Computed values

Within RPBE, diffusion of the Si self-interstitial along the coincidence interface of tetragonal WSi2(110) with Si-terminated 3C-SiC(111) (matched at 4:9 surface cells, rotated by 0.2°, SiC strained by -1.7% and -2.5%) (remark: the same calculation in r2SCAN missed its lab check; an idealized interface) is found to have a segregation energy from the same defect in bulk WSi2 (negative if bound) of -3.34 eV.
Within RPBE, diffusion of the Si vacancy along the coincidence interface of tetragonal WSi2(110) with Ti-terminated TiN(111) (matched at 4:9 surface cells, rotated by 0.2°, TiN strained by 1.2% and 0.4%) (remark: the same calculation in r2SCAN missed its lab check; an idealized interface) is found to have a segregation energy from the same defect in bulk WSi2 (negative if bound) of -0.54 eV.